DFT results

## ordered Mg0.5Cd0.5Se0.5S0.5 in Pc, monoclinic
PET-OMat-S+D3(BJ) (machine-learned potential) results
volume: 24.4 Å³ per atom

## Li3Sr3P2Sb in P-62m
r²SCAN results
formation energy: -1.13 eV per atom

## HfTaNb2C4 in Cmmm
SevenNet-l3i5 (machine-learned potential) results
formation energy: -0.70 eV per atom

## CrNi4 in I4/m
HSE06 results
bulk modulus: 241 GPa